aqueous-phase silicon–oxygen bond scission by HF in silicon oxynitride modeled as the Si(OSiH$_{3}$)$_{2}$(NH$_{2}$)-OSiH$_{3}$ cluster, 1 M etchant, 3 more waters treated explicitly, associative channel, distinct from the lowest-lying path found
functional: ωB97M-V/SMD//B3LYP-D4
remark: this method missed its lab check; the vibrations don't confirm a saddle
overall free-energy barrier ΔG‡ (25 °C, largest climb from the reactants or any earlier minimum): 46.6 kJ mol⁻¹

F⁻-induced Si–Si bond scission in the silicon model cluster SiH$_{2}$(OH)–SiH$_{3}$ in water, plus 3 explicit H2O, etchant conc. 1 M, proceeding associatively
functional: PBE0-D3(BJ)/SMD//B3LYP-D4
remark: this method missed its lab check
overall free-energy barrier ΔG‡ (25 °C, largest climb from the reactants or any earlier minimum): 52.6 kJ mol⁻¹
log₁₀(k$_{TST}$/s⁻¹) per bond (25 °C, [etchant] = 1 M): 3.6

aqueous Si-N bond scission in Si(NH$_{2}$)$_{2}$(OH)-NHSiH$_{3}$ (a cluster representing silicon nitride) by H$_{3}$PO$_{4}$ in the presence of H$_{3}$O⁺, associative route in 1 M pre-associated etchant with 3 extra explicit solvent waters
functional: PBE0-D3(BJ)/SMD//B3LYP-D4
remark: this method missed its lab check; probably overstates the barrier, as another protonated group would leave first; ωB97M-V's Si-N barriers are far below those from measured etch rates
overall free-energy barrier ΔG‡ (25 °C, largest climb from the reactants or any earlier minimum): 50.1 kJ mol⁻¹
log10 of the pseudo-first-order Eyring rate constant per bond in s⁻¹ at 25 °C and 1 mol/L preassociated etchant: 4.0

aqueous oxidation of the Si-As bond of SiH2(OH)-AsH2 (a cluster model of arsenic-doped silicon) by peracetic acid, microsolvated by 3 additional H2O, c(etchant) = 1 mol/L, oxidation in multiple steps
functional: ωB97M-V/C-PCM//B3LYP-D4
remark: this method missed its lab check; B3LYP-D4 and ωB97M-V disagree, so the saddle may be misplaced
overall free-energy barrier ΔG‡ (25 °C, largest climb from the reactants or any earlier minimum): 98.3 kJ mol⁻¹
log₁₀(k$_{TST}$/s⁻¹) per bond (25 °C, [etchant] = 1 M): -4.4

hydrolytic cleavage of the indium–oxygen bond of the In$_{2}$O$_{3}$ model compound In(OH)$_{2}$(H$_{2}$O)-OIn(OH)$_{2}$(H$_{2}$O) by H$_{3}$O⁺ in aqueous acid, 3 extra explicit H2O, [etchant] = 1 M, hydrolysis pathway
functional: ωB97M-V/SMD//B3LYP-D4
remark: this method missed its lab check; the metal has fewer neighbors than in many solids, so may react far more easily than its film; the metal may hold too few waters; ωB97M-V's barriers on metals are below measured ones; forms with a further bridge, which can be much lower, were left out
overall free-energy barrier ΔG‡ (25 °C, largest climb from the reactants or any earlier minimum): 51.9 kJ mol⁻¹
log₁₀(k$_{TST}$/s⁻¹) per bond (25 °C, [etchant] = 1 M): 3.7

wet-etch step in which aqueous H$_{3}$O⁺ hydrolyzes the Si-C bond of a Si(OH)$_{3}$-CH$_{2}$SiH$_{3}$ cluster representing SiC or SiCO, extra explicit waters: 3, etchant: 1 M, mechanism: direct (no adduct), path: alternative to the lowest found
functional: r²SCAN-D4/SMD//B3LYP-D4
remark: this method missed its lab check; probably too high, as the hydronium must stay beside the bond
overall free-energy barrier ΔG‡ (25 °C, largest climb from the reactants or any earlier minimum): 146.1 kJ mol⁻¹

the aqueous oxidation of the Ge-Ge bond of GeH(GeH3)F-GeH3 (a cluster model of germanium) by HO2⁻, 3 further explicit waters, etchant at 1 mol/L, multistep oxidation
functional: PBE0-D3(BJ)/SMD//B3LYP-D4
remark: this method missed its lab check; ωB97M-V's barriers for Ge and SiGe are far above those from measured etch rates
overall free-energy barrier ΔG‡ (25 °C, largest climb from the reactants or any earlier minimum): 69.1 kJ mol⁻¹
log₁₀(k$_{TST}$/s⁻¹) per bond (25 °C, [etchant] = 1 M): 0.7

Ge–Si bond cleavage in GeH$_{2}$(SiH$_{3}$)-SiH$_{3}$ (SiGe cluster model) by OH⁻ and N(CH$_{3}$)$_{4}$⁺ in aqueous solution, extra explicit H2O: 3, etchant: 1 mol/L, preassociated, pathway: direct, no adduct
functional: r²SCAN-D4/SMD//B3LYP-D4
remark: this method missed its lab check; ωB97M-V's barriers for Ge and SiGe are far above those from measured etch rates
overall free-energy barrier ΔG‡ (25 °C, largest climb from the reactants or any earlier minimum): 117.7 kJ mol⁻¹
log10 of the pseudo-first-order Eyring rate constant per bond in s⁻¹ at 25 °C and 1 mol/L preassociated etchant: -7.8

the aqueous cleavage of the Si-N bond of SiH2(NH2)-NHSiH3 (a cluster model of hydrogen-rich nitride or polysilazane) by HF with H3O⁺, 3 further explicit waters, etchant at 1 mol/L, its parts already together, an alternative to the lowest path found, associative path
functional: DLPNO-CCSD(T)/CBS//B3LYP-D4 plus ωB97M-V/SMD solvation
remark: this method missed its lab check; rough, as a constrained structure stands in for a saddle; ωB97M-V's Si-N barriers are far below those from measured etch rates
overall free-energy barrier ΔG‡ (25 °C, largest climb from the reactants or any earlier minimum): 21.4 kJ mol⁻¹

Ge(OH)$_{3}$-NH$_{2}$ + HF/H$_{3}$O⁺ reaction (aq, Ge–N cleavage, cluster model of oxidized Ge nitride surface), associative route in 1 M pre-associated etchant with 3 extra explicit solvent waters
functional: PBE0-D3(BJ)/SMD//B3LYP-D4
remark: this method missed its lab check
overall free-energy barrier ΔG‡ (25 °C, largest climb from the reactants or any earlier minimum): 55.2 kJ mol⁻¹
log10 of the pseudo-first-order Eyring rate constant per bond in s⁻¹ at 25 °C and 1 mol/L preassociated etchant: 3.1

hydrolytic cleavage of the tantalum–oxygen bond of the Ta$_{2}$O$_{5}$ model compound TaO(OH)$_{2}$-OTaO(OH)$_{2}$ by H$_{3}$O⁺ in aqueous acid, 3 extra explicit H2O, [etchant] = 1 M, hydrolysis pathway
functional: ωB97M-V/C-PCM//B3LYP-D4
remark: this method missed its lab check; the metal has fewer neighbors than in many solids, so may react far more easily than its film; the metal may hold too few waters; ωB97M-V's barriers on metals are below measured ones; forms with a further bridge, which can be much lower, were left out
overall free-energy barrier ΔG‡ (25 °C, largest climb from the reactants or any earlier minimum): 110.3 kJ mol⁻¹
log₁₀(k$_{TST}$/s⁻¹) per bond (25 °C, [etchant] = 1 M): -6.5

reaction of aqueous H$_{3}$PO$_{4}$ with SiH(SiH$_{3}$)$_{2}$-H (a cluster model of silicon) that breaks the Si-H bond, reactants plus 3 explicit H2O, etchant conc. 1 M, direct non-adduct route
functional: ωB97M-V/SMD//B3LYP-D4
remark: this method missed its lab check
overall free-energy barrier ΔG‡ (25 °C, largest climb from the reactants or any earlier minimum): 113.0 kJ mol⁻¹
log₁₀(k$_{TST}$/s⁻¹) per bond (25 °C, [etchant] = 1 M): -7.0
decimal logarithm of the second-order Eyring rate coefficient per bond in dm³ mol⁻¹ s⁻¹ at 25 °C and infinite dilution: -7.0

aqueous-phase attack of the OH⁻ ion that cleaves the Si–N bond of Si(OH)$_{2}$F-NHSiH$_{3}$ (a cluster representing silicon nitride), plus 3 explicit H2O, etchant conc. 1 M, proceeding associatively
functional: r²SCAN-D4/SMD//B3LYP-D4
remark: this method missed its lab check; ωB97M-V's Si-N barriers are far below those from measured etch rates
overall free-energy barrier ΔG‡ (25 °C, largest climb from the reactants or any earlier minimum): 49.8 kJ mol⁻¹
log₁₀(k$_{TST}$/s⁻¹) per bond (25 °C, [etchant] = 1 M): 4.1

the aqueous cleavage of the Si-O bond of SiF3-OSi(OH)3 (a cluster model of SiO2) by water (helped by NH3), 3 further explicit waters, etchant at 1 mol/L, an alternative to the lowest path found, associative path
functional: PBE0-D3(BJ)/SMD//B3LYP-D4
remark: this method missed its lab check
overall free-energy barrier ΔG‡ (25 °C, largest climb from the reactants or any earlier minimum): 71.0 kJ mol⁻¹

the aqueous oxidation of the Si-Ge bond of Si(OSiH3)2(GeH3)-GeH3 (a cluster model of SiGe under its native oxide) by H2O2, 3 further explicit waters, etchant at 1 mol/L, multistep oxidation
functional: r²SCAN-D4/SMD//B3LYP-D4
remark: this method missed its lab check; ωB97M-V's barriers for Ge and SiGe are far above those from measured etch rates
overall free-energy barrier ΔG‡ (25 °C, largest climb from the reactants or any earlier minimum): 59.6 kJ mol⁻¹
log₁₀(k$_{TST}$/s⁻¹) per bond (25 °C, [etchant] = 1 M): 2.4

the aqueous cleavage of the Sc-O bond of Sc(OH)F(H2O)-OSc(OH)2(H2O) (a cluster model of Sc2O3) by HCl, 3 further explicit waters, etchant at 1 mol/L, its parts already together, an alternative to the lowest path found, a path on which the metal first binds the new group
functional: ωB97M-V/SMD//B3LYP-D4
remark: this method missed its lab check; the vibrations don't confirm a saddle; the metal has fewer neighbors than in many solids, so may react far more easily than its film; the metal may hold too few waters; ωB97M-V's barriers on metals are below measured ones; forms with a further bridge, which can be much lower, were left out
overall free-energy barrier ΔG‡ (25 °C, largest climb from the reactants or any earlier minimum): 64.8 kJ mol⁻¹

the aqueous cleavage of the Si-N bond of Si(OSiH3)2(OH)-NHSiH3 (a cluster model of silicon oxynitride) by water, 3 further explicit waters, in pure water, an alternative to the lowest path found, associative path
functional: LC-ωPBE-D3(BJ)/SMD//B3LYP-D4
remark: this method missed its lab check; ωB97M-V's Si-N barriers are far below those from measured etch rates
overall free-energy barrier ΔG‡ (25 °C, largest climb from the reactants or any earlier minimum): 81.2 kJ mol⁻¹

cleavage of the Si–N bond of Si(OH)$_{2}$-NH in cyclic Si(OH)$_{2}$NH(SiH$_{2}$NH), a cluster model for silicon nitride, by aqueous OH⁻, plus 3 explicit H2O, etchant conc. 1 M, proceeding associatively
functional: LC-ωPBE-D3(BJ)/SMD//B3LYP-D4
remark: this method missed its lab check; ωB97M-V's Si-N barriers are far below those from measured etch rates
overall free-energy barrier ΔG‡ (25 °C, largest climb from the reactants or any earlier minimum): 47.3 kJ mol⁻¹
log₁₀(k$_{TST}$/s⁻¹) per bond (25 °C, [etchant] = 1 M): 4.5

breaking of the Si-O bond in a cluster model of SiO$_{2}$, Si(OSiH$_{3}$)$_{3}$-OSiH$_{3}$, on reaction with F⁻ in the aqueous phase, plus 3 explicit H2O, etchant conc. 1 M, proceeding associatively
functional: ωB97M-V/C-PCM//B3LYP-D4
remark: this method missed its lab check
overall free-energy barrier ΔG‡ (25 °C, largest climb from the reactants or any earlier minimum): 79.2 kJ mol⁻¹
log₁₀(k$_{TST}$/s⁻¹) per bond (25 °C, [etchant] = 1 M): -1.1

aqueous cleavage of the Si-N bond of Si(NH2)2F-NHSiH3 (a cluster model of silicon nitride) by NH2OH (by its O), plus 3 explicit H2O, etchant conc. 1 M, proceeding associatively
functional: ωB97M-V/SMD//B3LYP-D4
remark: this method missed its lab check; probably overstates the barrier, as another protonated group would leave first; ωB97M-V's Si-N barriers are far below those from measured etch rates
overall free-energy barrier ΔG‡ (25 °C, largest climb from the reactants or any earlier minimum): 61.2 kJ mol⁻¹
log₁₀(k$_{TST}$/s⁻¹) per bond (25 °C, [etchant] = 1 M): 2.1

GaCl$_{2}$(H$_{2}$O)-AsH$_{2}$ + Br$_{2}$ reaction in water (Ga–As bond oxidation, cluster model of GaAs), microsolvated by 3 additional H2O, c(etchant) = 1 mol/L, oxidation in multiple steps
functional: PBE0-D3(BJ)/SMD//B3LYP-D4
remark: this method missed its lab check; the metal has fewer neighbors than in many solids, so may react far more easily than its film; the metal may hold too few waters; ωB97M-V's barriers on metals are below measured ones
overall free-energy barrier ΔG‡ (25 °C, largest climb from the reactants or any earlier minimum): 102.6 kJ mol⁻¹
log₁₀(k$_{TST}$/s⁻¹) per bond (25 °C, [etchant] = 1 M): -5.2

aqueous-phase oxidation of GeH$_{2}$(SiH$_{3}$)-SiH$_{3}$ (a cluster representing SiGe) at the Ge-Si bond by the ClO⁻ ion, 3 extra explicit H2O, [etchant] = 1 M, multistep oxidation, not the lowest path found
functional: PBE0-D3(BJ)/SMD//B3LYP-D4
remark: this method missed its lab check; ωB97M-V's barriers for Ge and SiGe are far above those from measured etch rates
overall free-energy barrier ΔG‡ (25 °C, largest climb from the reactants or any earlier minimum): 53.3 kJ mol⁻¹

cleavage of the Si–N bond of the silicon nitride cluster model Si(OH)3-NHSi(OH)3 by HF in aqueous solution, 3 further explicit waters, etchant at 1 mol/L, associative path
functional: r²SCAN-D4/SMD//B3LYP-D4
remark: this method missed its lab check; ωB97M-V's Si-N barriers are far below those from measured etch rates
overall free-energy barrier ΔG‡ (25 °C, largest climb from the reactants or any earlier minimum): 35.1 kJ mol⁻¹
log₁₀(k$_{TST}$/s⁻¹) per bond (25 °C, [etchant] = 1 M): 6.7

aqueous-phase attack of the HF$_{2}$⁻ ion that cleaves the Si–N bond of Si(NH$_{2}$)(OH)$_{2}$-NH$_{2}$ (a cluster representing silicon nitride), 1 M etchant, 3 more waters treated explicitly, associative channel, distinct from the lowest-lying path found
functional: ωB97M-V/SMD//B3LYP-D4
remark: this method missed its lab check; ωB97M-V's Si-N barriers are far below those from measured etch rates
overall free-energy barrier ΔG‡ (25 °C, largest climb from the reactants or any earlier minimum): 43.7 kJ mol⁻¹